Simulation summary

Nd on Ba's site in Ba6SnNb4O18 (R-3m) (site 6c at 0 0 0.09) was studied in r2SCAN with HSE06 band edges (remark: further charges may be stable; 4f levels left out), where its trap level E<sub>t</sub> − E<sub>v</sub> (0/+) equals 3.98 eV and its trap depth E<sub>c</sub> − E<sub>t</sub> (0/+) equals 0.79 eV.

Within HSE, a substitutional Al impurity at the Ge site in K2NiF4-type Ca<sub>2</sub>GeO<sub>4</sub> (remark: further charges may be stable) is found to have a trap level E<sub>t</sub> − E<sub>v</sub> (-/0) of 0.64 eV and a trap depth E<sub>c</sub> − E<sub>t</sub> (-/0) of 4.44 eV.